{"formula": "α-cristobalite SiO2(101) with 4.9 single silanols per nm²", "case": "reaction O-Fe(C5H5)* + H2 → O-FeH* + CpH (co-reactant's ligand exchange; following O-H* + FeCp2 → O-Fe(C5H5)* + CpH; the grafted Fe is bonded to one O and one OH of the surface), 1.63 nm² cell", "xc": "transition-state theory on r²SCAN+rVV10", "remark": "this method missed its lab check on barriers; the products lie above the transition state", "base-10 logarithm of the per-site rate (s⁻¹, per free site) of barrier crossing from the gas at 1 Torr and 100 °C": -10.2, "base-10 logarithm of the per-site rate (s⁻¹, per free site) of barrier crossing from the gas at 1 Torr and 200 °C": -7.3, "base-10 logarithm of the per-site rate (s⁻¹, per free site) of barrier crossing from the gas at 1 Torr and 300 °C": -5.4, "base-10 logarithm of the per-site rate (s⁻¹, per free site) of barrier crossing from the gas at 1 Torr and 400 °C": -4.0}
{"formula": "a bilayer of HfSSe (S-Hf-Se from the bottom) with its upper layer shifted 1/6 of the cell's long diagonal from AbC CbA stacking", "case": "sites lettered from the bottom, anions in capitals, AbC AcB is at 1/3", "xc": "r²SCAN+rVV10", "remark": "not checked against measurements", "total energy minus that of the AbC AcB-stacked structure [meV per unit cell]": 37.55, "van der Waals gap (distance between facing atomic planes) [angstrom]": 3.444, "electrostatic potential jump from the vacuum below to the vacuum above [mV]": -99.6}
{"formula": "(110)-oriented tungsten with 14.2 × 10¹⁴ oxygen atoms/cm² added to its bare surface", "case": "recoil ejection of O from the surface, outward normal impulse on an outermost oxygen atom bound to the surface via 3 tungsten neighbors, 0.85 nm² simulation cell at 0 K", "xc": "r²SCAN", "remark": "this method missed its lab check on differences between elements' cohesive energies", "E_removal (neutral O to infinite separation, unrelaxed) [eV]": 6.76}
{"formula": "H-terminated 4H-SiC(0001) (one H per surface Si atom)", "case": "etch step (*C)SiF3 + HF(g) → *CH + SiF4(g) (HF breaking the last Si-C back bond; once the site has reacted with 2 HF), cell area 0.98 nm²", "xc": "r²SCAN+rVV10", "remark": "this method missed its lab check on barriers; a higher saddle may lie on the way; may include the relief of strain in an etched pit; on the hexagonally stacked one of this polytype's two terraces; other bonds change too; the saddle covers only a later part of the step; the saddle covers only part of the step", "reverse barrier height measured from the adsorbed product state [eV]": 4.61}